When Ta<sub>2</sub>ZnO<sub>6</sub> [C2] is calculated with LDA (remark: doubtful: it includes the strain energy of another functional's geometry), the formation energy from the elements is -2.8 eV atom⁻¹.
We ran HSE on the (101) facet of GaRhSr [P4/nmm] (3.7 Å thick layer) and found that its calculated bandgap is 0.0 eV.
When the (001) surface of ZrTiSn [P4/nmm] (7.7 Å film) is calculated with HSE12, the calculated bandgap is 0.0 eV.
We ran HSEsol on the (100) facet of PdSrSi<sub>3</sub> [I4mm] (4.3 Å thick layer) and found that its calculated bandgap is 0.0 eV.
When the point defect Pb<sub>Ag</sub> in Ag<sub>2</sub>KRbTe<sub>2</sub> [P-3m1] (1 of 8 replaced) is calculated with r²SCAN, the calculated largest eigenvalue gap in the neighborhood of the Fermi level is 0.201 eV and the calculated electronic gap between occupied and empty levels is 0.201 eV.
When the (010) facet of Pd<sub>4</sub>PtMg [Cmmm] (5.8 Å thick layer) is calculated with GGA-PBEsol, the work function Φ is 5.2 eV.
We ran GGA-PBEsol on the (110) surface of TiO2-II [Pbcn] (7.0 Å film) and found that its surface energy γ is 0.9 J m⁻². In the lab, TiO2 (rutile, P42/mnm) shows a mean surface energy of 2.2 J/m² (calorimetry).
We ran optB88-vdW on Mg2InN [R-3m] and found that its mean density of states in a window of roughly ±0.2 eV centred on E<sub>F</sub> is 0.267 states/eV per atom.
When the (100) facet of ThSi2-type USi<sub>2</sub> (7.7 Å thick layer) is calculated with HSE, the work function Φ is 3.8 eV. Measurements on USi2 (phase not stated) find a work function of 3 eV (thermionic emission).
We ran r²SCAN on Bi<sub>4</sub>Y<sub>5</sub>Te [I4/m] and found that its a is 9.952 Å, its lattice parameter c is 6.291 Å, its crystal density is 7.506 g cm⁻³, its mean NN distance is 3.130 Å and its smallest interatomic separation is 3.127 Å.
We ran LDA on NaAgF2 [R-3m] and found that its conduction-band effective mass is 0.90 m0.
When the (11-20) facet of Zn<sub>2</sub>HgBeS<sub>4</sub> [R3m] (3.8 Å thick layer) is calculated with HSE, the calculated minimum vertical band gap is 3.579 eV.